First-principles data

Crystal & Space group & Case & Method & Remark & Result \\
\hline
platinum gold indium germanide (PtAuIn$_2$Ge$_2$) & R$\bar{3}$m & uniaxially strained by +1.6% along [11$\bar{2}$0], zero transverse strain & DFT (PBE) & - & N(E) within ~0.2 eV of E$_F$ 0.401 states/eV per atom; total energy per atom referenced to zero strain 1.423 meV/atom; σ (uniaxial, tension positive) 1.497 GPa \\
manganese ruthenium germanide (Mn$_3$Ru$_3$Ge$_2$) & Amm2 & - & DFT (PBE) & - & N(E) within ~0.2 eV of E$_F$ 0.916 states/eV per atom; spin polarization P close to the Fermi level -12.65 %; maximum spin magnetic moment on a single atom 2.624 Bohr magnetons \\
L12 YIn$_3$ & - & - & SCAN & - & N(E) within ~0.2 eV of E$_F$ 0.438 states/eV per atom \\
rock-salt TiN & Fm-3m & - & AM05+SOC & - & N(E) within ~0.2 eV of E$_F$ 0.416 states/eV per atom; avg. Fermi velocity v$_F$ 7.173 10⁵ m/s \\
magnesium copper zinc oxide (MgCuZnO$_3$) & P3m1 & - & DFT (PBEsol) & - & N(E) within ~0.2 eV of E$_F$ 0.528 states/eV per atom; spin polarization P close to the Fermi level -35.62 %; G$_H$ 34.19 GPa; modulus of elasticity (Hill average) 94.70 GPa; elastic tensor component C$_{11}$ 211.0 GPa; elastic tensor component C$_{12}$ 118.3 GPa \\
zirconium vanadium selenide (ZrVSe$_4$) & P4/mmm & - & DFT (PBEsol) & doubtful & N(E) within ~0.2 eV of E$_F$ 0.469 states/eV per atom; spin polarization P close to the Fermi level 50.07 % \\
HfCr3N4 & Pm-3m & - & DFT (PBE) & not the ground state & N(E) within ~0.2 eV of E$_F$ 0.391 states/eV per atom; spin polarization P close to the Fermi level 34.80 %; maximum spin magnetic moment on a single atom 2.513 Bohr magnetons \\
intermetallic ZrTiCu$_2$ & Amm2 & +0.8% equibiaxial strain in (100) & optB86b-vdW & - & N(E) within ~0.2 eV of E$_F$ 1.167 states/eV per atom; avg. Fermi velocity v$_F$ 1.922 10⁵ m/s \\
lithium silver germanide (LiAg$_2$Ge) & Fm$\bar{3}$m & fixed LiAg$_2$In cell & DFT (r2SCAN) & - & N(E) within ~0.2 eV of E$_F$ 0.257 states/eV per atom; avg. Fermi velocity v$_F$ 9.859 10⁵ m/s \\
VPtS$_2$Se$_2$ & Pm & fixed SnPtS$_2$Se$_2$ cell & PBE+D3(BJ) & - & N(E) within ~0.2 eV of E$_F$ 0.570 states/eV per atom; spin polarization P close to the Fermi level 78.25 %; maximum spin magnetic moment on a single atom 1.284 Bohr magnetons \\
intermetallic Y$_4$IrCuZn$_2$ & R$\bar{3}$m & - & DFT (PBEsol) & - & N(E) within ~0.2 eV of E$_F$ 0.553 states/eV per atom \\
ZrV$_3$Si$_2$Ge$_2$ & Pm & - & revPBE & - & N(E) within ~0.2 eV of E$_F$ 0.921 states/eV per atom \\